Computed values

Formula & Space group & System & Method & Remark & Result \\
\hline
MgV$_2$O$_2$F$_6$ & C2, no. 5 & neutral interstitial F (F$_{i}$), calculated in a cell of 33 atoms & LDA & - & cell spin magnetic moment 5 Bohr magnetons; largest atomic spin magnetic moment 0.924 Bohr magnetons \\
Hf$_3$Co$_7$Ni$_2$ & C2/m, no. 12 & neutral Co-on-Hf antisite defect (Co$_{Hf}$) (20-fold site), calculated in a cell of 36 atoms & r²SCAN & - & density of states N(E) averaged over approximately E$_F$ ± 0.4 eV 0.882 states/eV per atom; degree of spin polarisation around E$_F$ -46.41 %; cell spin magnetic moment 29.02 Bohr magnetons; largest atomic spin magnetic moment 1.998 Bohr magnetons \\
Co$_3$Cu$_2$ & R$\bar{3}$m, no. 166 & (10$\bar{1}$1) surface plane, 6.4 Å slab & GGA-PBEsol & - & work function φ 4.64 eV \\
Ti$_4$AuAsN$_2$ & P$\bar{6}$m2, no. 187 & (11$\bar{2}$0) surface plane, 6.1 Å slab & rev-vdW-DF2 & - & density of states N(E) averaged over approximately E$_F$ ± 0.2 eV 0.603 states/eV per atom \\
Hf$_2$Si & I4/mcm, no. 140 & Ir atom occupying a Si lattice site (Ir$_{Si}$), 1 in every 8 substituted & r²SCAN & - & lattice parameter along the a axis 6.534 Å; lattice parameter c 5.228 Å; average distance from the dopant site to its 10 nearest neighbors 2.758 Å; volume change per atom 0.748 % \\
LuH$_2$Br & - & neutral H-site vacancy (V$_{H}$) (10-fold site) in a sheet, calculated in a cell of 32 atoms & r²SCAN & doubtful: the moment doesn't fit the electron count, so bands are partly filled on this k-mesh & cell spin magnetic moment 0.778 Bohr magnetons; largest atomic spin magnetic moment 0.036 Bohr magnetons \\
ScIn$_3$S$_6$ & R3, no. 146 & Ga atom occupying an In lattice site (Ga$_{In}$) (site 1 of 3), 1 in every 12 substituted & LDA & - & calculated largest energy gap near the Fermi level 1.187 eV; calculated energy gap between occupied and unoccupied states 1.187 eV \\
NbWS$_3$Te & Pm, no. 6 & neutral Nb-on-W antisite defect (Nb$_{W}$), 36 atoms per supercell, pure elements as reference & rVV10 & - & formation energy -0.93 eV \\
Cd$_2$Zn$_5$S$_5$Se$_2$ & R3m, no. 160 & neutral O interstitial (O$_{i}$), 42 atoms per supercell, pure elements as reference & GGA-PBEsol & - & formation energy 0.27 eV \\
MgCd3STe3 & P3m1 & (11-20) surface, 11.1 Å film & mBEEF & - & IP 5.73 eV \\
TaV$_2$Si$_6$ & C222, no. 21 & W atom occupying a Ta lattice site (W$_{Ta}$), 1 in every 4 substituted & PET-OMAD-S (machine-learned potential) & - & ΔE$_{sub}$ 0.29 eV \\
Hf$_2$Zr$_2$C$_3$ & P$\bar{1}$, no. 2 & neutral Zr-site vacancy (V$_{Zr}$), calculated in a cell of 28 atoms & GGA-PBEsol & - & density of states N(E) averaged over approximately E$_F$ ± 0.4 eV 0.385 states/eV per atom \\
K2CdSiTe4 & - & (100) film, about 13 Å thick (on the ordered crystal's own axes), with S for the outermost Te & GGA-PBEsol & - & calculated lowest direct band-gap energy E$_{dir}$ 1.614 eV \\
Sc$_{12}$InAl$_3$ & P4/mmm, no. 123 & Cd atom occupying an Al lattice site (Cd$_{Al}$) (site 2 of 2), 1 in every 6 substituted & HISS & - & density of states N(E) averaged over approximately E$_F$ ± 0.4 eV 1.051 states/eV per atom \\
Ti$_2$TaB$_6$ & P$\bar{3}$1m, no. 162 & neutral B-site vacancy (V$_{B}$), calculated in a cell of 27 atoms & HSE & - & density of states N(E) averaged over approximately E$_F$ ± 0.4 eV 0.117 states/eV per atom \\
Al$_5$Ga$_3$As$_6$Sb$_2$ & Cm, no. 8 & - & MACE-MPA-0 (machine-learned potential) & - & heat of formation -0.35 eV per atom \\
CaLa$_2$Pd$_2$ & P4/mbm, no. 127 & (101) surface plane, 12.7 Å slab & GGA-PBEsol & - & γ$_{surf}$ 1.05 J/m^2 \\
La$_5$As$_4$S & I4/mmm, no. 139 & (110) surface plane, 12.1 Å slab & GGA-PBEsol & - & calculated band gap 0.00 eV \\
KPrS$_2$ & R$\bar{3}$m, no. 166 & - & GGA-PBEsol & - & density of states N(E) averaged over approximately E$_F$ ± 0.4 eV 1.377 states/eV per atom; degree of spin polarisation around E$_F$ 99.98 %; largest atomic spin magnetic moment 1.977 Bohr magnetons \\
Nb2Co3Cu & R-3m & neutral Co-on-Nb antisite, 24-atom cell & PBEsol+DMFT & - & maximum dynamically screened moment of a d shell in the paramagnetic state 0.825 Bohr magnetons; largest instantaneous d-shell magnetic moment 1.769 Bohr magnetons \\
rock-salt CrN & - & Au atom occupying a Cr lattice site (Au$_{Cr}$), 1 in every 16 substituted & r²SCAN & not the ground state & ΔE$_{sub}$ 6.11 eV \\
LiAgCl$_2$ & P$\bar{4}$m2, no. 115 & neutral Cl-site vacancy (V$_{Cl}$), calculated in a cell of 32 atoms & GGA-PBEsol & - & cell spin magnetic moment 1 Bohr magnetons; largest atomic spin magnetic moment 0.122 Bohr magnetons \\
2H-TaSe$_2$ & - & Fe atom occupying a Ta lattice site (Fe$_{Ta}$), 1 in every 8 substituted & GGA-PBEsol & - & density of states N(E) averaged over approximately E$_F$ ± 0.4 eV 0.517 states/eV per atom; cell spin magnetic moment 0.000 Bohr magnetons; largest atomic spin magnetic moment 0.000 Bohr magnetons \\
Y$_4$TaN$_5$ & I4, no. 79 & (110) surface plane, 10.5 Å slab & HSEsol & - & work function φ 2.54 eV \\